LAK on r2SCAN geometries run on amorphous 1:2:1 indium-gallium-zinc oxide, O atom (bonded to 1 In and 3 Zn; 2.80 Å from the defect) at interstitial H (charge +1; as a hydroxyl; nearest metals Ga at 2.4 Å, Ga at 2.4 Å, Zn at 2.4 Å, Ga at 2.7 Å and Zn at 2.9 Å) (remark: such values missed their lab check; a learned potential made the glass) finished: ¹⁷O quadrupole coupling constant (C_Q) = 1.17 MHz
rev-vdW-DF2 run on Al(CH3)3Cl(a) → Al(CH3)3(a) + Cl(a) on IrAl(110)-Al/Ir (remark: further bonds break past the saddle) finished: Al-Cl separation at the saddle point for the dissociating bond = 2.74 Å, magnitude of the imaginary frequency at the transition state in the rigid-slab approximation = 30 1/cm, q_Bader(ads) at the TS = -0.35 e, zero-point vibrational energy correction to the forward reaction barrier = -0.02 eV
PBE0-D3(BJ)//ωB97X-D3(BJ) run on I⁻ production by DEA to gas-phase CHCl2I with CHCl2 as the neutral fragment (remark: not checked against measurements) finished: 0 K thermochemical limit for the reaction = -1.17 eV
LAK on r2SCAN geometries run on amorphous In-Ga-O with In:Ga = 1:2, Ga atom (bonded to 4 O; 3.65 Å from the defect) at an O vacancy (charge +2; the missing O was bonded to 1 In and 2 Ga; nearest metals Ga at 1.7 Å, Ga at 1.9 Å, In at 2.2 Å, In at 3.2 Å and Ga at 3.5 Å) (remark: such values missed their lab check; a learned potential made the glass) finished: ⁷¹Ga QCC (C_Q) = -13.7 MHz
optB88-vdW//rev-vdW-DF2 run on CH3OH adsorbate on the silicon-terminated (112) face of tetragonal-phase MoSi2 (remark: the same calculation in rev-vdW-DF2 missed its lab check) finished: chemisorption or physisorption energy (negative if bound) = -0.70 eV, formation energy relative to CH4(g), H2O(g) and H2(g) = 0.45 eV
r2SCAN+rVV10 run on amorphous Si2N2O network, reaction Si-O + HF → Si-F + H-O of one molecule with one Si-O bond, final state, one site selected for a low TS, site geometry: d(Si–O) = 1.62 Å, ∠Si–O–Si = 94°, neighbors: 2 O + 2 N (attacked Si), 2 Si (leaving O) (remark: a learned potential made the glass; other bonds change too; the molecule splits at another bond first; the attacked bond doesn't fully break) finished: q_Bader(attacked Si) = 3.16 e, Bader charge q(O) of the leaving atom = -1.46 e, Bader effective charge of the F atom originating from the molecule = -0.89 e, net Bader charge on the transferring H = 0.66 e
hybrid DFT (HSE06) run on Ag on Se's site in free-standing monolayer 2H-MoSe2 (remark: not checked against measurements) finished: formation energy when neutral (from fcc Ag and solid Se) = 3.06 eV
PBEsol on HSE06 geometries run on diamond cubic elemental silicon [Fd-3m], S_Si–C_Si, charge +1, spin 1/2, about C3v symmetry, nucleus: Si with 1 C at 1.91 Å and 3 Si at 2.37 to 2.41 Å, 1.91 Å from the atom with the most spin, mean of 3 alike (remark: sensitive to the k-mesh; rough, as it's sensitive to the k-mesh; the isotropic part lacks core polarization) finished: isotropic HFCC of ²⁹Si = 6.56 MHz, anisotropic part b of the silicon-29 hyperfine interaction (where A∥ = a + 2b) = -0.49 MHz
r2SCAN-D4//ωB97X-D3(BJ) run on gaseous PtO(OH), name: hydroxooxoplatinum finished: electronic energy of the quartet relative to the doublet = 0.65 eV
DFT (r2SCAN) run on amorphous In-Ga-Zn oxide (In:Ga:Zn = 3:1:2), Ga atom (bonded to 4 O; 2.37 Å from the defect) at interstitial H (charge -1; as H on metal; nearest metals Zn at 1.7 Å, In at 1.9 Å, Ga at 2.4 Å, Zn at 3.2 Å and In at 3.3 Å) (remark: such values missed their lab check; a learned potential made the glass; usually not the lowest form at this charge) finished: ⁷¹Ga QCC (C_Q) = -17.0 MHz, EFG asymmetry parameter η = 0.34
hybrid DFT (HSE06) run on O-vacancy defect near the SiO2–4H-SiC(1-100) interface, site in the amorphous SiO2 film, 3.2 Å off interface 2, CN = 2 (Si) (remark: one site in one model; one charge is only metastable; this method missed its lab check; includes rebonding) finished: vertical +1 → 0 trap level referenced to the VBM of 4H-SiC = 2.00 eV, reorganisation energy released in charge state 0 after vertical charge transition from +1 = 2.47 eV, configuration coordinate displacement ΔQ for the +1/0 transition = 6.6 amu^½ Å
r2SCAN on HSE06 geometries run on α-quartz SiO2 [P3221], C on Si's site next to C on Si's site, charge +1, spin 1/2, about C1 symmetry, nucleus: Si with 4 O at 1.61 Å, 4.11 Å from the atom with the most spin (remark: the isotropic part lacks core polarization) finished: isotropic HFCC of ²⁹Si = -2.11 MHz, anisotropic part b of the silicon-29 hyperfine interaction (where A∥ = a + 2b) = -0.50 MHz